Simulation summary

r²SCAN gives Ni at the Σ11 (332)[1-10] symmetric tilt grain boundary in fcc Cu (substituting for Cu, 0.83 solute atoms per nm²) (remark: the solute's site lies off the boundary plane) a nearest-neighbor Ni-Cu distance (shortest) of 2.38 Å, a Bader charge of the Ni solute of -0.07 e and a normal expansion relative to the clean grain boundary of -0.01 Å.